1. GaN (gallium(III) nitride) (P63mc, no. 186), ordered alloy with Fe substituting for 1 of 8 Ga atoms, wurtzite structure, neutral Ga7FeN8 cell of symmetry P3m1: DFT (r2SCAN) (remark: good to about 1 Å³) volume change per Fe atom relative to the pure host 0.8 Å³